DFT results

Calculations on Tl2CaTa2O7 (C2/m, No. 12) with r2SCAN+rVV10 yield a nearest-neighbour Ta–O distance of 1.88 Å, a nearest-neighbour Tl–O distance of 2.61 Å and a nearest-neighbour Ca–O distance of 2.67 Å.
Calculations on HfTiMo14 (Cmmm, No. 65) with r2SCAN yield a calculated E_g^SOC of 0.00 eV.